LDA predicts that Zr4TiMg5 (P4/mmm) (remark: doubtful: it includes the strain energy of another functional's geometry) has a formation energy from the elements of 0.16 eV/atom.
GGA-PBEsol gives AlYO₂S (P4mm) a formation energy from the elements of -2.89 eV/atom.
r2SCAN+D3(BJ) predicts that C₈H₇BrSe₂ (P1̄) has a formation energy from the elements of 0.04 eV/atom.
MS0 gives LaRuIrAsP (C222) (remark: doubtful: it includes the strain energy of another functional's geometry) a formation energy from the elements of -0.88 eV/atom.
SCAN gives the tin mercury sulfide SnHgS₂ (P3m1) a formation energy from the elements of -0.32 eV/atom.
r2SCAN+rVV10 predicts that intermetallic CaIrNi (Imma) has a formation energy from the elements of -0.37 eV/atom.
MACE-MPA-0 (machine-learned potential) gives ScHgIn2 (P4/mmm) a formation energy from the elements of -0.30 eV/atom.
rVV10 predicts that C4H6N2Te3 (P21/c) has a formation energy from the elements of 0.21 eV/atom.
rev-vdW-DF2 predicts that SnHf₂S₃Se₃ (P3m1) has a formation energy from the elements of -1.13 eV/atom.
r2SCAN+SOC predicts that Sr2In6Ga (P-3m1) has a formation energy from the elements of -0.41 eV/atom.
PET-OMAD-S (machine-learned potential) predicts that the gold niobium nitride AuNbN₂ (R3̄m) has a formation energy from the elements of -0.45 eV/atom.
SCAN predicts that intermetallic Ni₄PtAl₅ (P4/mmm) (remark: doubtful: it includes the strain energy of another functional's geometry) has a formation energy from the elements of -0.87 eV/atom.